{"compound": "tetragonal In5 Ir1 La1", "space_group": "No. 123", "method": "r²SCAN", "rms displacement along one axis at 0 K (La) [Å]": 0.034, "rms displacement along one axis at 0 K (Ir) [Å]": 0.032, "rms displacement along one axis at 0 K (In) [Å]": 0.041}
{"compound": "hcp Re", "method": "r²SCAN", "rms displacement along one axis at 0 K (Re) [Å]": 0.027}
{"compound": "BiMgO(AsO4)", "space_group": "P-1", "method": "r²SCAN", "rms displacement along one axis at 0 K (Bi) [Å]": 0.031, "rms displacement along one axis at 0 K (Mg) [Å]": 0.051, "rms displacement along one axis at 0 K (As) [Å]": 0.035, "rms displacement along one axis at 0 K (O) [Å]": 0.058}
{"compound": "trigonal N8 O6 P6 Sr3", "space_group": "No. 147", "method": "r²SCAN", "rms displacement along one axis at 0 K (Sr) [Å]": 0.044, "rms displacement along one axis at 0 K (P) [Å]": 0.038, "rms displacement along one axis at 0 K (O) [Å]": 0.057, "rms displacement along one axis at 0 K (N) [Å]": 0.053}
{"compound": "tetragonal Hg1 Mg1 Se2", "space_group": "No. 115", "method": "r²SCAN+rVV10", "rms displacement along one axis at 0 K (Mg) [Å]": 0.063, "rms displacement along one axis at 0 K (Hg) [Å]": 0.049, "rms displacement along one axis at 0 K (Se) [Å]": 0.047}
{"compound": "orthorhombic Cd2 Mg1 S3", "space_group": "No. 36", "method": "r²SCAN", "rms displacement along one axis at 0 K (Mg) [Å]": 0.060, "rms displacement along one axis at 0 K (Cd) [Å]": 0.046, "rms displacement along one axis at 0 K (S) [Å]": 0.054}
{"compound": "hexagonal Br3 Cs1 Mn1", "space_group": "No. 194", "method": "r²SCAN+U+rVV10", "rms displacement along one axis at 0 K (Cs) [Å]": 0.054, "rms displacement along one axis at 0 K (Mn) [Å]": 0.053, "rms displacement along one axis at 0 K (Br) [Å]": 0.052}
{"compound": "SrAg2SnF8", "space_group": "P2/m", "method": "r²SCAN", "rms displacement along one axis at 0 K (Ag) [Å]": 0.049, "rms displacement along one axis at 0 K (Sr) [Å]": 0.045, "rms displacement along one axis at 0 K (Sn) [Å]": 0.038, "rms displacement along one axis at 0 K (F) [Å]": 0.069}
{"compound": "Ba2Cu2Te2S", "space_group": "C2/m", "method": "r²SCAN+rVV10", "rms displacement along one axis at 0 K (Ba) [Å]": 0.041, "rms displacement along one axis at 0 K (Cu) [Å]": 0.059, "rms displacement along one axis at 0 K (Te) [Å]": 0.041, "rms displacement along one axis at 0 K (S) [Å]": 0.054}
{"compound": "monoclinic Al1 Ca2 Pd2", "space_group": "No. 15", "method": "r²SCAN", "rms displacement along one axis at 0 K (Ca) [Å]": 0.054, "rms displacement along one axis at 0 K (Pd) [Å]": 0.041, "rms displacement along one axis at 0 K (Al) [Å]": 0.055}
{"compound": "monoclinic Co1 O10 P2 V2", "space_group": "No. 14", "method": "r²SCAN+U", "rms displacement along one axis at 0 K (Co) [Å]": 0.041, "rms displacement along one axis at 0 K (V) [Å]": 0.037, "rms displacement along one axis at 0 K (P) [Å]": 0.038, "rms displacement along one axis at 0 K (O) [Å]": 0.057}
{"compound": "SrAl2C2", "space_group": "P-3m1", "method": "r²SCAN", "rms displacement along one axis at 0 K (Sr) [Å]": 0.039, "rms displacement along one axis at 0 K (Al) [Å]": 0.045, "rms displacement along one axis at 0 K (C) [Å]": 0.055}
{"compound": "Sr2CoN2", "space_group": "I4/mmm", "method": "r²SCAN", "rms displacement along one axis at 0 K (Sr) [Å]": 0.040, "rms displacement along one axis at 0 K (Co) [Å]": 0.045, "rms displacement along one axis at 0 K (N) [Å]": 0.063}
{"compound": "monoclinic Ag2 F5 Pd1", "space_group": "No. 15", "method": "r²SCAN", "rms displacement along one axis at 0 K (Ag) [Å]": 0.048, "rms displacement along one axis at 0 K (Pd) [Å]": 0.037, "rms displacement along one axis at 0 K (F) [Å]": 0.072}
{"compound": "LiLuF4", "space_group": "I41/a", "method": "r²SCAN", "rms displacement along one axis at 0 K (Li) [Å]": 0.082, "rms displacement along one axis at 0 K (Lu) [Å]": 0.031, "rms displacement along one axis at 0 K (F) [Å]": 0.061}
{"compound": "orthorhombic Ba1 Lu2 O4", "space_group": "No. 63", "method": "r²SCAN", "rms displacement along one axis at 0 K (Ba) [Å]": 0.035, "rms displacement along one axis at 0 K (Lu) [Å]": 0.030, "rms displacement along one axis at 0 K (O) [Å]": 0.056}